Calculated properties

## silanol-terminated alpha-cristobalite SiO2 (101) surface, 4.9 OH nm⁻², all single silanols, etch step (*CH2)2(*O)SiF + HF(g) + HF(g) → (*CH2)(*O)SiF2 + *CH3 + HF(g) (HF breaking the Si-C back bond, with a second HF as the proton's relay; CH2 in place of two of the site's O neighbours), 1.63 nm² cell
HSE06-D3(BJ)//r2SCAN+rVV10 results
remark: not checked against measurements
co-adsorption energy of both molecules before reaction (negative if bound): -1.16 eV
reaction energy (from the separated reactants to the separated products): -0.83 eV
reaction energy (from the separated reactants to the adsorbed products, before desorption): -1.20 eV
desorption energy of the gaseous product: 0.37 eV